Simulation summary

Within r²SCAN, tetragonal MoVNb (space group #107) is found to have a quadrupole coupling size (V) of 0.577 MHz, a highest NQR line (V) of 0.124 MHz, a field gradient Vzz (Mo) of 0.88 ×10²¹ V/m², a field gradient's asymmetry (Mo) of 0.00, a quadrupole coupling size (Mo) of 0.470 MHz and a highest NQR line (Mo) of 0.141 MHz.

cubic MgCa (space group #221) was studied in r²SCAN, where its nearest neighbours (Ca–Mg) equals 3.44 Å.